Sr4Li4CuAg3O8 [Pm, #6] by DFT-r2SCAN → V/N 15 Å3/atom
Ni4Al(001) surface [I4/m, #87], slab thickness = 3.5 Å by MVS → work function φ 4.8 eV
K2N2F [C2/m, #12] by PET-MAD-S 1.6 (machine-learned potential) → V/N 18 Å3/atom
RuPt2 [I4/mmm, #139] by HISS → N(E) within ~0.2 eV of E_F 0.806 states/eV per atom, Fermi-surface average of v_F 6.237 10⁵ m/s
ordered Ba0.5Sr0.5MnF6 [R-3m, #166] by DFT-r2SCAN → net spin moment 0.4 μB/atom
BiVO4 [Pbcn, #60] by DFT-HSE06 → calculated E_g (direct) 3.940 eV
Mg6Tl3InGa6 [C2, #5] by DFT-r2SCAN (remark: doubtful: it includes the strain energy of another functional's geometry) → E_f 0.0 eV per atom
IrCoGe4 [P4/mmm, #123] by DFT-PBEsol → lowest optical phonon frequency at Γ (imaginary shown as negative) 102.2 cm^-1
Ta3V2C5 [I4/mmm], (110) surface, 6.5 Å film by DFT-HSE06 (remark: doubtful: it includes the strain energy of another functional's geometry) → surface formation energy 1.5 J m⁻²
Sc3Ir2In3 [P-62m] by DFT-r2SCAN → N(E) within ~0.2 eV of E_F 0.695 states/eV per atom
Ge2Si3 [C2/c], (110) surface, 4.7 Å film, hydrogen-capped by DFT-r2SCAN → calculated bandgap 2.9 eV
Y3ZrRh4 [P4/mmm, #123], neutral Zr vacancy, 32 atoms per supercell, pure elements as reference by PET-OMat-S (machine-learned potential) → energy of formation 3.1 eV
ordered LiIn0.5Ga0.5Se2 [I-4, #82], neutral In vacancy, 40 atoms per supercell, pure elements as reference by MACE-MPA-0 (machine-learned potential) → energy of formation 3.8 eV
SrSnO3 [P21/m, #11], neutral H at an interstitial site, 30 atoms per supercell, pure elements as reference by DFT-PBEsol → energy of formation 0.4 eV
Y2Pt6P [C2/m, #12] by optB88-vdW (remark: doubtful: it includes the strain energy of another functional's geometry) → E_f -1.0 eV per atom
Ti3Mo2Co(110) surface [P4/mmm, #123], slab thickness = 8.7 Å by PBEsol+DMFT → max. long-lived d moment (PM state) 0.263 μ_B, maximum instantaneous local moment of a d shell 1.854 μ_B, quasi-particle mass in units of the bare band mass 1.232